Calculated properties

With r2SCAN+rVV10, we obtain for a single gallium atom on the (110) face of copper a distance to the nearest Cu atom (at its lowest site) of 2.46 Å, a height above the clean surface's outermost atom (at its lowest site) of 1.21 Å, a Bader charge (at its lowest site) of 0.17 e and a magnitude of its Hirshfeld spin moment (at its lowest site) of 0.00 μB.